When a metal with a share of the trapped electrons at interstitial H (charge -1; with two electrons trapped on metals) in amorphous ternary oxide containing indium and zinc in a mole ratio of 5 to 1 is calculated with LAK on r2SCAN geometries (remark: such values missed their lab check, which had only other elements; a learned potential made the glass; most sites may ionize in a larger cell; some sites aren't minima in HSE06; most sites include a lasting rearrangement of the glass; most sites are probably less stable than at charge +1), the average magnitude of C_Q = e²qQ/h for ¹¹⁵In over 44 sites where the species is In is 261 MHz, the ¹¹⁵In nuclear quadrupole coupling constant C_Q (absolute value, minimum over 44 indium sites) is 91 MHz, the maximum magnitude of the ¹¹⁵In quadrupolar coupling constant C_Q over 44 In sites is 435 MHz, the 1σ spread in the magnitude of C_Q(¹¹⁵In) across 44 In sites is 92 MHz, the mean magnitude of the ¹¹⁵In quadrupolar coupling constant C_Q over the 13 sites coordinated by 3 O is 348 MHz and the mean magnitude of the ¹¹⁵In quadrupolar coupling constant C_Q over the 17 sites coordinated by 4 O is 209 MHz. We ran LAK on r2SCAN geometries on a metal with a share of the trapped electrons at interstitial H (charge -1; with two electrons trapped on metals) in amorphous 1:1:4 indium-gallium-zinc oxide (remark: such values missed their lab check, which had only other elements; a learned potential made the glass; some sites may ionize in a larger cell; some sites aren't minima in HSE06; some sites include a lasting rearrangement of the glass; most sites are probably less stable than at charge +1) and found that its mean magnitude of the ¹¹⁵In quadrupolar coupling constant C_Q over the 3 sites coordinated by 5 O is 284 MHz.